## SnMgS2 in I-42d, tetragonal
SCAN results
remark: doubtful: it includes the strain energy of another functional's geometry
formation energy: -0.86 eV/atom

## La2OS2 in P4/nmm, tetragonal
DFT (r2SCAN) results
remark: doubtful: it includes the strain energy of another functional's geometry
formation energy: -2.91 eV/atom

## Fe5Pt3 in P4/mmm, tetragonal
DFT (PBEsol) results
formation energy: -0.11 eV/atom

## Sr2Hg3ZnGa4 in P-4m2
WC results
remark: doubtful: it includes the strain energy of another functional's geometry
formation energy: -0.62 eV/atom